{"compound": "the first intermediate in the aqueous cleavage of the Hf-O bond of Hf(OSiH3)2(OH)-OSiH3 (a cluster model of a silicate of Hf) by HF2⁻", "system": "3 further explicit waters, etchant at 1 mol/L, a path on which the metal first binds the new group; at this point: with the bond whole and a new group other than water on the metal", "method": "B3LYP-D4/C-PCM", "Hf–O distance to the leaving group [Å]": 2.075, "length of the new Hf-F bond [Å]": 2.020, "angle between the newly formed bond and the leaving-group bond [degrees]": 167}
{"compound": "the product complex of the gas-phase protolysis Hf(CH3O)4 + CH3SH → Hf(CH3O)3(CH3S) + CH3OH", "system": "singlet", "method": "ωB97X-D3(BJ)", "length of the Hf–O bond that is cleaved in the reaction [Å]": 2.32, "MBO(Hf–O) for the bond broken during the reaction": 0.32, "length of the H–S bond that is cleaved in the reaction [Å]": 3.84, "MBO(H–S) for the bond broken during the reaction": 0.00, "r(Hf–S) for the bond made in the reaction [Å]": 2.49, "Hf–S Mayer BO (bond made in the reaction)": 0.98}
{"compound": "the gas-phase reaction Hf(MeCp)2(CH3)2 + SiF(OH)(OSiH3)2 → Hf(OSiF(OSiH3)2)(MeCp)(CH3)2 + MeCpH", "system": "second reactant: a molecular model of a silanol beside a fluoride; surface modeled: silica; MeCpH: 1-methylcyclopentadiene", "method": "ωB97X-D3(BJ)", "Hf–O internuclear separation for the new bond in the first-listed product [Å]": 1.97, "Mayer bond order of the new Hf-O bond in the first product": 0.87, "Hf Hirshfeld charge (first product) [e]": 0.68, "newly formed H–C bond distance in product 2 [Å]": 1.11, "Mayer bond order (MBO) of the newly formed H–C bond in the second product": 0.92}